{"formula": "amorphous indium gallium zinc oxide with an atomic ratio of In:Ga:Zn = 1:4:1", "case": "O atom (of a hydroxyl; neighbours Zn at 2.01 Å (which has 4 O), Ga at 2.01 Å (5 O); H at 0.966 Å; 0.97 Å from the defect) at interstitial H (charge +1; as a hydroxyl; nearest metals Ga at 2.4 Å, Ga at 2.4 Å, Zn at 2.4 Å, Ga at 2.8 Å and Zn at 3.1 Å)", "xc": "LAK with a full core hole on r²SCAN geometries", "remark": "such values missed their lab check; a learned potential made the glass", "O K-edge absorption onset shift relative to the same atom without the defect [eV]": 2.13, "O K-edge XAS centroid shift vs. the same atom in the defect-free structure [eV]": 0.97}
{"formula": "a-In-Zn-O (cation ratio In:Zn = 1:2)", "case": "O atom (neighbours Zn at 2.01 Å (which has 4 O), Zn at 2.03 Å (5 O), In at 2.05 Å (4 O), In at 2.25 Å (4 O); 2.44 Å from the defect) at an O vacancy (charge 0; the missing O was bonded to 4 In; nearest metals In at 1.7 Å, In at 1.8 Å, In at 2.5 Å, Zn at 2.9 Å and In at 2.9 Å)", "xc": "r²SCAN with half a core hole", "remark": "such values missed their lab check; a learned potential made the glass; includes a lasting rearrangement of the glass", "O K-edge absorption onset shift relative to the same atom without the defect [eV]": -0.37, "O K-edge XAS centroid shift vs. the same atom in the defect-free structure [eV]": -0.27}
{"formula": "a-Ga-Zn-O (cation ratio Ga:Zn = 1:2)", "case": "O atom (neighbours Ga at 1.83 Å (which has 4 O), Zn at 1.90 Å (3 O), Zn at 2.01 Å (4 O); 2.82 Å from the defect) at an O vacancy (charge 0; the missing O was bonded to 1 Ga and 3 Zn; nearest metals Zn at 1.5 Å, Ga at 1.7 Å, Zn at 2.0 Å, Zn at 3.1 Å and Zn at 3.2 Å)", "xc": "r²SCAN with a full core hole", "remark": "such values missed their lab check; a learned potential made the glass", "O K-edge absorption onset shift relative to the same atom without the defect [eV]": -1.02, "O K-edge XAS centroid shift vs. the same atom in the defect-free structure [eV]": -0.02}
{"formula": "a-In-Ga-O (cation ratio In:Ga = 1:5)", "case": "O atom (of a hydroxyl; neighbours Ga at 1.86 Å (which has 4 O), Ga at 1.96 Å (5 O); H at 0.982 Å; 0.98 Å from the defect) at interstitial H (charge +1; as a hydroxyl; nearest metals Ga at 2.3 Å, Ga at 2.4 Å, Ga at 2.5 Å, Ga at 2.8 Å and Ga at 3.4 Å)", "xc": "LAK with a full core hole on r²SCAN geometries", "remark": "such values missed their lab check; a learned potential made the glass; includes a lasting rearrangement of the glass", "O K-edge absorption onset shift relative to the same atom without the defect [eV]": 1.38, "O K-edge XAS centroid shift vs. the same atom in the defect-free structure [eV]": 0.76}
{"formula": "amorphous InGaZnO4 generated with a cooling rate of 270 K/ps", "case": "O atom (of those within 4 Å) whose 1s level changes most at an O vacancy (charge 0)", "xc": "r²SCAN with a full core hole", "remark": "such values missed their lab check; a learned potential made the glass; some sites may ionize in a larger cell; some sites aren't minima in HSE06; some sites include a lasting rearrangement of the glass", "average defect-induced shift in the oxygen K-edge absorption onset over the 3 sites with 2 In and 2 Zn bonded neighbours, each referenced to the same atom without the defect [eV]": -0.21, "average defect-induced shift in the absorption onset of the O K edge, same atom with and without the defect, for the 4 absorbing sites bonded to 3 In [eV]": -0.38, "mean O K-edge threshold shift with respect to the defect-free structure at the same site, 3 sites bonded to 1 In, 1 Ga and 1 Zn [eV]": -0.39, "O K-edge absorption centroid shift relative to the same atom without the defect, averaged over 32 sites [eV]": -0.05, "ΔE_centroid (O K-edge XAS, same atom with defect minus without, min over 32 sites) [eV]": -0.41, "shift of the intensity-weighted mean energy of the oxygen K-edge absorption from the same atom's defect-free value, maximum over 32 sites [eV]": 0.28}
{"formula": "amorphous Ga-Zn oxide (Ga:Zn = 1:1)", "case": "O atom (neighbours Ga at 1.86 Å (which has 4 O), Ga at 1.86 Å (5 O), Zn at 2.21 Å (4 O), Zn at 2.27 Å (5 O); 2.61 Å from the defect) at an O vacancy (charge +2; the missing O was bonded to 2 Ga and 1 Zn; nearest metals Zn at 1.5 Å, Ga at 2.1 Å, Ga at 2.9 Å, Zn at 3.1 Å and Ga at 3.3 Å)", "xc": "r²SCAN with half a core hole", "remark": "such values missed their lab check; a learned potential made the glass; includes a lasting rearrangement of the glass", "O K-edge absorption onset shift relative to the same atom without the defect [eV]": -0.37, "O K-edge XAS centroid shift vs. the same atom in the defect-free structure [eV]": -0.42}